Computed values

When a complex of Si replacing Al and Zn replacing Al in α-Al2O3 (defect charge +1, electron spin 1/2, point symmetry ~C1) is calculated with DD-PBE0 on HSE06 geometries, the net spin magnetization summed over all Al sites is -0.02 electrons, the net spin magnetization summed over all O sites is 0.88 electrons, the net spin magnetization summed over all Si sites is 0.00 electrons and the net spin magnetization summed over all Zn sites is 0.13 electrons.